Relaxed structures from a DFT study of a Ga vacancy near the interface of Al2O3 on In0.5Ga0.5As(110)

They can include metastable forms and reference structures, such as a clean host or a free molecule. Learned potentials proposed many of the starting structures, and made any amorphous part.

A periodic cell (Al120As108Ga59H8In48O180, charge -3), relaxed in HSE06:
523
Lattice="11.849 12.4576 0 -11.849 12.4576 0 0.4713 -0.3127 30.4117" pbc="T T T"
As 1.646 16.583 0.144
As 1.635 4.127 0.155
As -4.488 8.25 0.169
As 1.61 8.233 0.189
As 7.359 8.271 0.179
As 1.614 20.691 0.204
As -10.216 12.439 0.304
As 1.613 12.432 0.317
As -4.053 16.602 0.416
As 7.817 16.596 0.438
Ga 3.081 6.193 0.486
Ga 3.087 18.652 0.494
Ga -2.793 14.363 0.637
Ga -2.942 6.447 0.653
Ga -2.905 10.017 0.706
Ga 8.947 10.03 0.733
Ga 9.08 14.365 0.653
Ga -2.958 18.913 0.661
Ga -9.116 10.295 0.831
Ga 2.713 10.296 0.842
As -4.117 12.274 0.805
As 7.749 12.285 0.833
Ga 2.747 14.544 0.872
Ga -9.103 14.554 0.886
H -3.295 12.288 2.081
H 8.564 12.3 2.113
In 0.221 4.139 2.374
In 0.262 8.227 2.446
In 0.214 16.592 2.357
In -5.786 8.213 2.465
In 6.056 8.22 2.468
In -11.681 12.367 2.494
In 0.147 12.366 2.5
In -5.747 16.633 2.496
In 6.106 16.626 2.502
In 0.264 20.682 2.456
As -1.36 2.038 2.636
As -1.417 6.204 2.563
As 4.426 6.179 2.573
As -1.416 10.247 2.634
As -7.442 10.26 2.614
As 4.399 10.264 2.613
As -1.376 14.498 2.611
As -7.396 14.579 2.627
As 4.449 14.578 2.624
As 4.432 18.631 2.583
As -1.42 18.661 2.555
As -1.403 22.71 2.65
In -6.009 12.401 2.699
In 5.836 12.403 2.7
As 1.678 4.128 4.587
Ga -2.831 6.194 4.645
As -4.239 8.248 4.594
As 1.713 8.229 4.625
As 7.615 8.25 4.586
As -10.136 12.405 4.623
As 1.698 12.405 4.624
Ga -2.863 14.489 4.641
As -4.214 16.574 4.613
As 1.669 16.585 4.578
As 7.642 16.57 4.622
Ga -2.829 18.646 4.634
As 1.721 20.684 4.631
Ga 3.111 6.166 4.661
Ga -8.788 10.309 4.706
Ga -2.872 10.323 4.664
Ga 3.048 10.317 4.699
Ga 8.982 10.32 4.668
As -4.266 12.411 4.666
As 7.583 12.408 4.674
Ga -8.793 14.518 4.709
Ga 3.04 14.516 4.699
Ga 8.987 14.482 4.657
Ga 3.109 18.614 4.668
In 0.111 -0.038 6.707
As -1.501 2.028 6.723
In 0.096 4.11 6.689
As -1.505 6.182 6.73
As 4.441 6.174 6.723
In -5.819 8.245 6.708
In 0.08 8.267 6.684
In 6.031 8.252 6.695
As -7.398 10.338 6.731
As -1.514 10.345 6.717
As 4.438 10.335 6.726
In 0.086 12.428 6.704
As -1.517 14.489 6.7
In -5.795 16.567 6.739
In 0.084 16.557 6.686
In 6.031 16.562 6.717
As -1.505 18.641 6.709
As 4.432 18.629 6.741
In 0.088 20.71 6.688
As -1.497 22.806 6.715
In -5.811 12.427 6.802
In 6.012 12.426 6.783
As -7.416 14.502 6.757
As 4.412 14.5 6.759
As 1.674 4.111 8.781
Ga -2.882 6.187 8.82
Ga 3.041 6.193 8.775
As -4.246 8.259 8.796
As 1.66 8.267 8.764
As 7.611 8.269 8.775
Ga -8.792 10.334 8.788
Ga 8.97 10.347 8.785
Ga -2.894 10.366 8.803
Ga 3.019 10.353 8.767
As -10.152 12.425 8.784
As 1.647 12.417 8.797
Ga 2.999 14.503 8.826
Ga 8.978 14.493 8.813
As -4.235 16.553 8.816
As 1.633 16.571 8.802
As 7.601 16.56 8.812
Ga -2.881 18.627 8.797
Ga 3.014 18.628 8.789
As 1.67 20.726 8.767
As -4.238 12.445 8.856
As 7.598 12.428 8.852
Ga -8.774 14.506 8.856
Ga -2.786 14.499 8.866
As 4.436 6.174 10.796
In 0.043 8.316 10.845
In 5.979 8.277 10.846
As -7.392 10.363 10.808
As 4.392 10.367 10.806
In -0.048 12.544 10.829
As -1.512 18.63 10.847
As -1.515 22.819 10.835
In 0.11 -0.031 10.876
As -1.505 2.046 10.88
In 0.101 4.116 10.891
As -1.508 6.188 10.89
In -5.872 8.239 10.875
As -1.561 10.366 10.862
In 5.959 12.456 10.922
As -7.383 14.505 10.901
As 4.345 14.507 10.922
In -0.026 16.439 10.873
In 5.97 16.561 10.884
As 4.37 18.627 10.851
In 0.062 20.71 10.852
In -5.762 12.425 11.037
In -5.752 16.585 11.001
As -1.724 14.499 11.051
Ga 3.056 6.241 12.832
Ga 8.863 10.388 12.836
As 1.747 4.125 12.933
As 1.672 8.305 12.885
As 7.565 8.28 12.918
Ga -8.723 10.329 12.878
Ga -3.101 10.414 12.857
Ga 3.01 10.414 12.86
As -10.103 12.414 12.927
As 1.562 12.441 12.936
Ga 8.931 14.515 12.938
Ga -3.009 18.589 12.853
Ga 2.97 18.603 12.905
As 1.694 20.74 12.894
Ga -2.917 6.182 12.955
As -4.308 8.218 12.971
As 7.535 12.481 13.008
As -4.077 12.638 12.982
Ga -8.706 14.496 13.007
Ga 2.965 14.492 13.026
As -4.104 16.42 12.992
As 1.575 16.548 13.005
As 7.542 16.579 12.985
As -1.657 10.306 14.842
As 4.504 10.477 14.823
As -1.469 18.651 14.839
As -1.593 22.805 14.826
As -1.426 2.104 14.924
As 4.32 6.202 14.924
In 0.037 8.369 14.937
As -7.321 10.42 14.907
In 11.832 12.398 14.854
In -0.215 12.499 14.903
In 0.037 20.788 14.923
In 0.169 4.149 15.008
As -1.469 6.196 14.995
In -5.954 8.207 15.033
In 5.892 8.294 14.953
In -5.782 16.659 14.972
As 4.258 18.618 15.014
In -5.55 12.46 15.143
As -7.329 14.524 15.12
As 4.37 14.476 15.14
In -0.01 16.453 15.145
In 5.896 16.569 15.063
As -1.784 14.56 15.188
In 6.187 12.507 15.312
Ga -3.114 18.722 16.588
Ga 2.587 6.464 16.656
Ga -8.908 10.268 16.745
Ga 2.988 10.312 16.701
Ga 2.55 18.897 16.808
Ga -3.008 10.16 16.892
Ga 8.935 10.389 16.895
As -10.238 12.395 16.888
As 1.57 12.351 16.888
Ga -9.007 14.505 16.946
As 7.782 16.353 16.943
Ga -2.912 6.046 16.989
Ga 2.745 14.478 17.031
As 7.495 8.323 17.066
As 1.359 8.489 17.128
As 1.276 20.923 17.149
As -4.384 8.034 17.181
Ga 9.466 14.374 17.194
As 1.46 4.262 17.3
As -4.461 16.864 17.295
As 7.807 12.534 17.436
Ga -2.136 13.742 17.423
As 1.385 16.659 17.398
As -4.153 12.305 17.455
H -5.466 17.932 17.703
H 3.943 10.424 17.976
H -8.003 10.344 18.06
O -1.563 9.734 18.242
H 6.983 16.461 18.23
O 3.563 6.628 18.307
O -1.511 22.465 18.271
O -1.133 2.79 18.42
O 3.509 19.074 18.422
O -1.171 12.651 18.806
O -8.444 13.934 18.844
O -1.96 5.49 18.856
O 3.416 13.847 18.874
Al -0.581 4.394 19.029
O -1.252 15.079 19.012
Al -0.749 11.026 19.055
O 10.457 12.903 19.091
O -6.912 16.496 19.086
O -1.799 17.853 19.076
Al 11.016 11.335 19.204
Al 2.217 12.482 19.229
Al -9.737 12.657 19.237
Al -0.566 16.684 19.15
O 4.635 16.637 19.286
Al 3.768 5.267 19.373
Al 3.889 7.823 19.547
Al -4.846 8.395 19.647
Al 7.078 8.439 19.567
O -6.662 9.026 19.604
O 5.18 9.013 19.56
O 0.87 10.992 19.644
Al 3.881 20.298 19.607
Al -2.154 8.992 19.747
O -3.805 9.799 19.733
O 8.077 9.865 19.699
Al 3.269 17.79 19.682
Al -2.07 21.543 19.696
O 0.833 23.686 19.725
O -3.066 20.099 19.767
Al -0.698 1.802 19.93
O -3.155 7.581 19.906
Al -0.525 13.817 19.936
O 6.293 11.584 20.045
Al -7.814 15.136 19.954
Al 3.917 15.115 19.996
O -5.542 11.549 20.101
O 1.111 1.395 20.237
O 2.77 4.067 20.218
Al -2.938 5.944 20.26
Al -6.978 10.624 20.336
Al 4.915 10.595 20.317
O 3.253 11.23 20.264
O -8.592 11.404 20.283
O 1.2 13.573 20.332
O -5.867 14.754 20.325
O 5.91 14.783 20.261
Al -5.574 16.478 20.253
Al 6.037 16.524 20.342
Al -2.836 18.488 20.266
O 0.711 5.692 20.41
O 2.33 8.308 20.36
O 2.51 16.229 20.369
O 1.595 18.459 20.412
O 2.408 21.026 20.351
O -4.619 5.366 20.529
O 4.556 6.472 20.475
Al 1.963 10.04 20.551
O -4.5 17.856 20.567
Al 1.955 22.7 20.569
O -0.897 3.586 20.702
O -0.59 8.459 20.689
O -1.724 10.681 20.687
Al -3.743 11.173 20.736
Al 8.119 11.212 20.747
Al -5.457 13.151 20.705
Al 6.345 13.184 20.686
O 4.386 18.974 20.657
O -0.505 20.979 20.671
O 10.105 10.711 20.76
Al 0.801 7.361 20.896
Al 0.99 19.991 20.938
O -3.713 12.976 21.048
O -0.298 16.625 20.99
O 8.073 12.998 21.079
O -5.203 7.918 21.433
O 6.725 7.935 21.35
Al 1.645 4.594 21.461
Al 5.975 6.287 21.556
O -1.089 13.608 21.644
O -8.271 14.57 21.629
Al 1.44 16.992 21.565
Al 5.849 18.756 21.642
O 10.693 13.659 21.697
O 3.633 14.493 21.71
Al 1.88 1.776 21.762
Al 1.939 14.205 21.819
O -6.416 16.897 21.835
O -2.048 5.886 21.862
Al -0.651 9.915 21.943
O 5.368 16.909 21.955
O -2.072 18.459 21.952
Al -0.646 22.393 21.963
O 1.209 9.927 22.139
O -6.852 10.235 22.127
O 5.036 10.19 22.09
O -6.471 12.926 22.08
O 5.404 12.892 22.105
Al -1.61 4.168 22.221
Al -2.753 13.874 22.172
Al 9.034 13.85 22.224
O 1.21 22.429 22.158
Al -1.504 16.783 22.283
O -4.08 10.482 22.389
O 7.79 10.483 22.383
O 1.164 3.181 22.509
Al 6.503 9.235 22.514
O -2.933 15.623 22.54
Al -5.401 9.255 22.554
O 8.781 15.576 22.617
O 2.619 5.425 22.677
O 0.574 7.057 22.707
O 1.174 15.485 22.689
O 0.591 19.523 22.706
O -10.41 12.946 22.926
Al -6.973 14.478 22.926
O 2.511 17.734 22.857
Al -1.219 7.13 22.966
O 1.496 12.885 23.001
Al 11.496 12.872 23.044
Al 4.884 14.425 23.027
Al -1.187 19.631 23.025
O 5.219 6.548 23.124
Al -0.287 12.857 23.065
Al 4.316 5.005 23.24
O -1.41 8.865 23.174
O -0.797 11.23 23.25
Al 4.837 11.614 23.222
Al -7.029 11.672 23.238
O 5.178 18.973 23.247
O -1.397 21.349 23.19
O 11.063 11.239 23.292
Al 4.243 17.426 23.355
O -0.684 4.361 23.699
Al 2.006 9.655 23.699
O -2.878 12.922 23.663
O 8.961 12.884 23.71
Al 1.987 22.119 23.716
O 2.916 8.161 23.789
O -5.309 14.514 23.839
O -0.641 16.867 23.79
O 2.894 20.622 23.835
Al 1.979 6.604 23.887
Al -3.848 11.401 23.915
Al 7.992 11.37 23.938
O 6.497 14.427 23.944
Al -4.11 15.812 24.039
O -7.537 15.879 24.011
Al 1.962 19.038 23.95
O 6.174 8.69 24.139
O -8.656 10.942 24.118
O 3.27 10.855 24.125
O -7.725 13.227 24.089
Al 7.66 15.746 24.119
O 4.308 15.838 24.116
O -5.724 8.723 24.183
O 6.302 11.657 24.224
O -5.535 11.756 24.214
O 4.158 13.15 24.16
Al 0.501 2.964 24.279
O -0.634 1.533 24.37
Al 4.555 7.613 24.355
Al -9.457 12.969 24.443
O -0.626 13.972 24.377
Al 0.528 15.405 24.379
Al 4.517 20.067 24.433
Al 2.419 12.995 24.519
O -1.702 6.687 24.597
Al -1.097 10.035 24.57
O -4.758 17.263 24.587
Al -1.1 22.501 24.595
O 7.044 17.214 24.659
O -1.653 19.197 24.665
O 2.093 2.196 24.927
O 3.602 6.012 24.859
O 0.733 9.69 24.887
O -2.945 10.308 24.936
O 0.725 22.145 24.918
O 8.899 10.269 24.954
O 3.567 18.482 24.961
O 2.115 14.634 25.081
Al -0.585 5.316 25.233
Al -5.678 13.273 25.177
Al -2.295 13.733 25.208
Al 9.544 13.714 25.229
Al 6.05 13.118 25.278
O -2.944 15.388 25.314
Al -0.561 17.795 25.316
O 0.931 6.382 25.37
O 8.877 15.353 25.358
O 0.929 18.867 25.446
Al -8.129 15.206 25.52
Al 3.729 15.233 25.651
O 0.282 3.824 25.83
Al -5.283 8.485 25.892
Al 6.583 8.491 25.861
O -4.033 12.986 25.927
O 0.287 16.28 25.92
Al -8.536 10.991 25.968
Al 3.37 10.969 25.955
O -9.773 12.25 26.027
O 7.759 12.916 25.974
O -4.298 7 26.072
Al -2.547 7.006 26.13
O -7.005 8.131 26.145
O 4.852 8.144 26.077
O 2.107 12.197 26.055
O -4.281 19.47 26.071
Al -4.933 17.758 26.227
Al -2.533 19.488 26.174
O -1.039 10.287 26.346
O -6.929 11.302 26.305
O 4.956 11.428 26.329
O -6.776 14.23 26.272
Al 6.893 17.748 26.282
O 5.049 14.219 26.367
O -1.052 22.757 26.372
Al 3.81 5.575 26.576
O 3.027 3.95 26.693
O -1.617 5.626 26.735
Al 0.692 9.926 26.746
Al 3.804 18.063 26.676
O 2.556 9.655 26.801
Al -2.83 10.076 26.756
Al 9.011 10.083 26.779
O 3.028 16.436 26.805
O -1.633 18.089 26.785
O 2.529 22.135 26.838
Al 0.671 22.386 26.777
O -4.669 9.785 26.907
O 7.167 9.791 26.898
O 10.125 13.844 26.882
O -1.711 13.885 26.862
O 5.41 5.387 26.964
Al 1.218 6.795 27.114
Al -2.809 15.498 27.131
O 5.405 17.851 27.053
Al 1.357 3.647 27.223
Al 9.015 15.479 27.156
Al 1.217 19.277 27.187
O -2.359 8.347 27.251
Al 1.36 16.111 27.325
O -2.373 20.822 27.305
O 2.94 6.919 27.4
O -4.084 16.74 27.437
Al 3.781 8.518 27.48
O 7.76 16.734 27.484
O 2.933 19.413 27.487
Al 3.773 21.016 27.534
O 0.337 8.252 27.56
O 0.319 20.73 27.608
Al -6.065 10.682 27.676
Al 5.793 10.691 27.687
Al -3.882 12.79 27.695
Al 7.953 12.774 27.731
O 0.975 1.964 27.807
Al 1.799 12.743 27.826
Al -10.059 12.767 27.799
O 0.777 5.249 27.922
O 0.53 11.424 27.945
O -2.736 11.454 27.934
O 0.979 14.399 27.851
O 9.104 11.443 27.979
Al -6.847 13.635 28.022
O 0.765 17.732 27.986
O 0.524 23.907 27.952
Al 4.998 13.62 28.102
Al -0.729 1.838 28.241
O -5.525 12.31 28.224
O -8.419 13 28.206
Al -0.733 14.294 28.247
O -1.413 3.489 28.303
Al -0.958 5.191 28.323
O 6.322 12.29 28.308
O 3.424 12.987 28.28
O -3.759 14.435 28.251
O 8.08 14.421 28.282
O -1.412 15.948 28.328
Al -0.97 17.655 28.371
O -7.055 9.533 28.515
O 4.786 9.515 28.453
Al -1.152 8.23 28.593
Al -1.164 20.705 28.642
Al -1.097 11.457 28.762
Al 10.752 11.471 28.784
Al -4.864 15.759 28.808
O -6.38 15.004 28.947
Al 6.982 15.747 28.852
O 5.472 14.985 29.033
O -1.316 6.584 29.322
O -1.328 19.054 29.362
O -1.258 9.789 29.46
O -1.141 13.133 29.482
O 10.722 13.153 29.5
O -1.243 22.268 29.502
H 4.615 5.885 29.733
H 4.629 18.348 29.75
